First-principles data

According to HSE06, Mn9(PO4)8 (P-1) has a maximum absolute local magnetic moment on Mn (atomic-sphere integration) of 4.28 Bohr magnetons.
At the r2SCAN level, FeCo (Fd-3m) shows an ε2 at 0.5 eV excluding the intraband (Drude) term of 37, an ε2 at 0.75 eV excluding the intraband (Drude) term of 16, an ε2 at 1 eV excluding the intraband (Drude) term of 16, an ε2 at 1.25 eV excluding the intraband (Drude) term of 19, an ε2 at 1.5 eV excluding the intraband (Drude) term of 19 and an ε2 at 2 eV excluding the intraband (Drude) term of 19.